At the r2SCAN+rVV10 level, δ-NbN (100) on a cubic TaC (100) substrate shows a work of separation of 3.56 J/m², a shortest distance across of 2.20 Å and a contact potential of -0.361 eV.
At the r2SCAN+rVV10 level, fcc Pt (111) on a cubic V₃Ge (100) substrate, coincidence cell 2 shows a work of separation of 5.18 J/m², a shortest distance across of 2.38 Å and a contact potential of 2.10 eV.
According to r2SCAN+rVV10 with HSE06 band edges, PtSe2 on HfNBr has an electron barrier from the lower sheet into the upper of -0.0659 eV.
According to r2SCAN+rVV10 with HSE06 band edges, tetragonal InGaSb₂ (100) [zincblende (110)] grown on cubic Si (110) has a valence offset (film less substrate) of 0.364 eV and a conduction offset (film less substrate) of -0.639 eV.
At the r2SCAN+rVV10 with HSE06 band edges level, F-43m SiC(110) on P-3m1 Ge2Sb2Te5(0001), fit 2 shows a valence offset (film less substrate) of -1.45 eV and a conduction offset (film less substrate) of 0.445 eV.
According to r2SCAN+rVV10 with HSE06 band edges, Fd-3m Si(100) on Pnma Sr2Sn(001) has a valence offset (film less substrate) of -0.398 eV and a conduction offset (film less substrate) of 0.190 eV.
According to r2SCAN+rVV10, tetragonal FePt (100) on a tetragonal CuGaS₂ (110) substrate has a shortest distance across of 2.24 Å and an interface dipole of -0.953 eV.
Measurements on GaAs (F-43m) find a band gap of 1.4 eV (zincblende) and a band gap of 1.42 eV (sphalerite, 298 K). According to DFT-HSE06, zinc-blende GaAs [No. 216] has a calculated least direct gap of 1.45 eV and a calculated band gap with spin-orbit coupling of 1.33 eV.
According to HSE06 + spin-orbit coupling, an Al₀.₃₇₅Ga₀.₆₂₅N/Al₀.₀₆₂₅Ga₀.₉₃₇₅N heterostructure (substrate: ZnO(0001)) has an electron barrier from the first layer into the second of -0.354 eV, a calculated first layer's gap of 3.63 eV and a calculated second layer's gap of 3.14 eV.
At the r2SCAN+rVV10 with HSE06 band edges level, P6/mmm ScB2(0001) on F-43m InP(111)B (remark: this method failed a lab check: a barrier's change between two metals on one substrate) shows an electron barrier of 0.380 eV and a hole barrier of 1.00 eV.
According to r2SCAN+rVV10 with HSE06 band edges, rhombohedral Bi (011̄2) on orthorhombic RuSb₂ (110) (remark: this method failed a lab check: a barrier's change between two metals on one substrate) has an electron barrier of -0.0762 eV and a hole barrier of 0.598 eV.
According to r2SCAN+rVV10, δ-Ni₂Si (001) on an orthorhombic PbBr₂ (100) substrate (remark: this method failed a lab check: work of separation) has a work of separation of 0.936 J/m².
According to r2SCAN+rVV10 with HSE06 band edges, Pbca HfO2(010) on R-3m GeSb2Te4(0001) has a valence offset (film less substrate) of -3.51 eV and a conduction offset (film less substrate) of 2.27 eV.
According to r2SCAN+rVV10, MAX-phase Ti₂AlN (0001) on a cubic Cu₃Au (111) substrate has a work of separation of 4.18 J/m², a shortest distance across of 2.51 Å and a contact potential of -0.0914 eV.
According to r2SCAN with HSE06 band edges, CdW on top of amorphous Al₂O₃ (remark: a learned potential made the glass; doubtful) has a hole barrier of 4.44 eV.
At the r2SCAN+rVV10 level, bcc Li (110) on a hexagonal Ti₃Se₄ (101̄0) substrate shows a work of separation of 1.57 J/m², a shortest distance across of 2.51 Å and a contact potential of -1.43 eV.
At the r2SCAN+rVV10 level, the RhTe₂/single-layer WS₂ junction shows a unrelaxed work of separation of 0.321 J/m², a spacing of 3.37 Å, a work function of the contact of 5.16 eV and a change of vacuum level on adding the sheet of -0.252 eV.
At the HSE06 + spin-orbit coupling level, Zn0.3125Mg0.6875Se/Zn0.125Mg0.875Se on InP(001) shows an electron barrier from the first layer into the second of 0.103 eV, a hole barrier from the first layer into the second of 0.198 eV, a calculated first layer's gap of 2.99 eV and a calculated second layer's gap of 3.30 eV.
According to r2SCAN+rVV10 with HSE06 band edges, cubic Ar (111) grown on orthorhombic Y₃TaO₇ (110) has a valence offset (film less substrate) of -3.69 eV and a conduction offset (film less substrate) of 1.66 eV.
According to r2SCAN+rVV10, tetragonal YSi₂ (001) on a cubic GaSb (100) substrate has a shortest distance across of 2.51 Å.
At the r2SCAN+rVV10 with HSE06 band edges level, P63/mmc BaAgSb(10-12) on P42/mnm SnO2(100) shows a valence offset (film less substrate) of 3.73 eV and a conduction offset (film less substrate) of 1.23 eV.
At the HSE06 + spin-orbit coupling level, InAs0.9375Sb0.0625/In0.8125Al0.1875As on InAs(001) shows an electron barrier from the first layer into the second of 0.236 eV, a hole barrier from the first layer into the second of 0.141 eV, a calculated first layer's gap of 0.212 eV and a calculated second layer's gap of 0.589 eV.
At the r2SCAN+rVV10 with HSE06 band edges level, Pnma SrTa2O6(100) on P-4m2 AlInP2(100) [zincblende (110)] shows a valence offset (film less substrate) of -4.28 eV and a conduction offset (film less substrate) of -1.66 eV.
According to r2SCAN+rVV10 with HSE06 band edges, monoclinic ScTaO₄ (010) grown on rhombohedral Bi₂Se₃ (0001) has a valence offset (film less substrate) of -2.37 eV and a conduction offset (film less substrate) of 3.21 eV.